Formula & Symmetry & Theory & Total magnetic moment per atom [μB per atom] \\
\hline
intermetallic ZrCr6Ga6 & Immm, No. 71 & PBE & 0.00 \\